DFT results

1. Co2AlSi2 (P-3m1), Cr substituting for Al, 1 in 6: r2SCAN electronic density of states near the Fermi level (within about 0.4 eV) 0.413 states/eV per atom, spin polarisation in the vicinity of the Fermi level 15.29 %, M$_{tot}$ per cell 3.146 Bohr magnetons, largest local magnetic moment (spin contribution) 2.695 Bohr magnetons
2. Ru-Rh-Co-Al compound RuRhCoAl$_{3}$ (P4mm): OFR2 electronic density of states near the Fermi level (within about 0.4 eV) 0.407 states/eV per atom
3. 2H-tantalum(IV) sulfide, Pb dopant on a Ta site (Pb$_{\mathrm{Ta}}$), site fraction 1/8: rev-vdW-DF2 (remark: doubtful: the cells may differ in a second way, such as a distortion that only some of them made, so their differences needn't come from the stated change) electronic density of states near the Fermi level (within about 0.4 eV) 0.605 states/eV per atom
4. Fe-Co-Pt compound Fe$_{2}$CoPt$_{3}$ (P4/mmm): mTASK electronic density of states near the Fermi level (within about 0.4 eV) 0.619 states/eV per atom, spin polarisation in the vicinity of the Fermi level -62.16 %, largest local magnetic moment (spin contribution) 3.437 Bohr magnetons
5. TaW$_{4}$Ge$_{2}$Si$_{8}$ (I4/mmm), Ga dopant on a Ge site (Ga$_{\mathrm{Ge}}$), with 12.5% gallium: PBEsol electronic density of states near the Fermi level (within about 0.4 eV) 0.187 states/eV per atom
6. titanium nitride Ti$_{6}$N (P$\bar{3}$1m), O dopant on a N site (O$_{\mathrm{N}}$), site fraction 1/4: PBEsol electronic density of states near the Fermi level (within about 0.4 eV) 0.945 states/eV per atom
7. Hf-Ir-Au compound Hf$_{3}$Ir$_{2}$Au$_{3}$ (P$\bar{6}$2m): optB86b-vdW (remark: doubtful) electronic density of states near the Fermi level (within about 0.4 eV) 0.501 states/eV per atom
8. tantalum boride Ta$_{3}$B$_{4}$ (Immm): r2SCAN+D3(BJ) electronic density of states near the Fermi level (within about 0.4 eV) 0.253 states/eV per atom